We ran vdW-DF-C09 on Pd5Ag2Se [I4mm] and found that its average volume per atom is 15.8 A^3/atom.

When PbGe11 [C222] is calculated with GFN1-xTB (tight binding), the average volume per atom is 25.5 A^3/atom.

We ran PET-MAD-S 1.6 (machine-learned potential) on Lu2NbVO8 [C2] (under 1.5 GPa pressure) (remark: doubtful) and found that its average volume per atom is 11.5 A^3/atom.

When CsLuCl2Br2 [R3m] (under 1.5 GPa pressure) is calculated with SevenNet-l3i5 (machine-learned potential), the average volume per atom is 32.6 A^3/atom.